DFT results

gas-phase protolysis Ni(CH2CHCH2)Cp + HCl → NiCpCl + CH3CHCH2 by transition-state theory with Eckart tunneling on ωB97M-V//ωB97X-D3(BJ) (remark: this method missed its lab check on rates; needs a change of spin, so may be far slower) => log10 of the rate constant in cm³ molecule⁻¹ s⁻¹ (100 °C, triplet path, high-pressure limit) -22.1, log10 of the rate constant in cm³ molecule⁻¹ s⁻¹ (200 °C, triplet path, high-pressure limit) -19.8, log10 of the rate constant in cm³ molecule⁻¹ s⁻¹ (300 °C, triplet path, high-pressure limit) -18.3, log10 of the rate constant in cm³ molecule⁻¹ s⁻¹ (400 °C, triplet path, high-pressure limit) -17.3
the gas-phase reaction Hf(CH3)2Cp2 + SiH3NHSiH3 → Hf(N(SiH3)2)(CH3)Cp2 + CH4, second reactant: a molecular model of an imide bridge; surface modeled: silicon nitride by transition-state theory with Eckart tunneling on r2SCAN-D4//ωB97X-D3(BJ) (remark: not checked against measurements) => log10 of the rate constant in cm³ molecule⁻¹ s⁻¹ (100 °C, high-pressure limit) -24.8, log10 of the rate constant in cm³ molecule⁻¹ s⁻¹ (200 °C, high-pressure limit) -23.3, log10 of the rate constant in cm³ molecule⁻¹ s⁻¹ (300 °C, high-pressure limit) -22.3, log10 of the rate constant in cm³ molecule⁻¹ s⁻¹ (400 °C, high-pressure limit) -21.5